Compound  Case  Method  Remark  Built-in voltage (top electron barrier minus bottom, at zero displacement field) [V]
a shorted capacitor of polar (Pca21) ZrO2 (001) between Mo(110) electrodes  8 cation planes thick, bcc Mo strained to fit the film, abrupt single-domain model, polarization counted from cubic fluorite, with 1/2 H added for each outermost cation at its top interface  r2SCAN+rVV10  not checked against measurements; such voltages were far off in lab checks, mostly with the wrong sign  0.03
a shorted capacitor of polar (Pca21) Hf0.5Zr0.5O2 (001) on Ti-ended TiN(111) and under Mo(110)  8 cation planes thick, ordered alloy, rock-salt TiN and bcc Mo strained to fit the film, abrupt single-domain model, polarization counted from cubic fluorite  r2SCAN+rVV10  not checked against measurements; such voltages were far off in lab checks, mostly with the wrong sign  0.90
a shorted capacitor of wurtzite Al0.67Sc0.33N (0001) between Ti-ended TiN(111) electrodes  8 cation planes thick, ordered alloy with zigzag chains of the rarer cation, rock-salt TiN strained to fit the film, single domain, with 1/3 F added for each outermost cation at its top interface  TASK on r2SCAN+rVV10 geometries  not checked against measurements; the electrode is strained by up to 5.6%; an interface reacted; a band edge is near the Fermi level in r2SCAN+rVV10, so carriers may spill into the film; such voltages were far off in lab checks, mostly with the wrong sign  -0.34
a shorted capacitor of polar (Pca21) ZrO2 (111) between Ru(0001) electrodes  6 cation planes thick, hcp Ru strained to fit the film, abrupt single-domain model, polarization counted from cubic fluorite, with 1/2 H added for each outermost cation at its top interface  TASK on r2SCAN+rVV10 geometries  not checked against measurements; such voltages were far off in lab checks, mostly with the wrong sign  0.00
short-circuited CoSi2(001)/Hf0.5Zr0.5O2(001)/CoSi2(001) capacitor with a ferroelectric Pca2_1 film and Si-terminated electrodes  8 cation planes thick, ordered alloy, fluorite-type CoSi2 strained to fit the film, abrupt single-domain model, polarization counted from cubic fluorite, with 1/2 F added for each outermost cation at its top interface  TASK on r2SCAN+rVV10 geometries  not checked against measurements; the electrode is strained by up to 5.1%; an electrode reconstructed; such voltages were far off in lab checks, mostly with the wrong sign  0.00
a shorted capacitor of polar (Pca21) Hf0.5Zr0.5O2 (111) between Ru(0001) electrodes  6 cation planes thick, ordered alloy, hcp Ru strained to fit the film, abrupt single-domain model, polarization counted from cubic fluorite, with Zn in place of all the outermost cations and 1 O removed for each outermost cation at its top interface  PBEsol on r2SCAN+rVV10 geometries  not checked against measurements; such voltages were far off in lab checks, mostly with the wrong sign  0.85
RuAl/Hf0.5Zr0.5O2/RuAl capacitor (polar Pca2_1 (001) film, (110) electrodes, short-circuited)  8 cation planes thick, ordered alloy, CsCl-type RuAl strained to fit the film, abrupt single-domain model, polarization counted from cubic fluorite, with 1/2 O removed for each outermost cation at its top interface  RPBE on r2SCAN+rVV10 geometries  not checked against measurements; such voltages were far off in lab checks, mostly with the wrong sign  -0.18
a shorted capacitor of wurtzite Al0.67Sc0.33N (0001) between Pt(111) electrodes  8 cation planes thick, ordered alloy with zigzag chains of the rarer cation, fcc Pt strained to fit the film, abrupt single-domain model, with Hf in place of all the outermost cations at its top interface  r2SCAN+rVV10  not checked against measurements; such voltages were far off in lab checks, mostly with the wrong sign  0.00
shorted capacitor of polar (Pca21) Hf0.5Zr0.5O2 (001) on Ti-ended TiN(111) and under Al(111)  8 cation planes thick, ordered alloy, rock-salt TiN and fcc Al strained to fit the film, abrupt single-domain model, polarization counted from cubic fluorite  PBEsol on r2SCAN+rVV10 geometries  not checked against measurements; the top electrode is strained by up to 6.9%; an electrode reconstructed; such voltages were far off in lab checks, mostly with the wrong sign  0.74
a shorted capacitor of polar (Pca21) Hf0.5Zr0.5O2 (111) between Rh(111) electrodes  6 cation planes thick, ordered alloy, fcc Rh strained to fit the film, abrupt single-domain model, polarization counted from cubic fluorite, with 1/2 H added for each outermost cation at its top interface  RPBE on r2SCAN+rVV10 geometries  not checked against measurements; such voltages were far off in lab checks, mostly with the wrong sign  0.03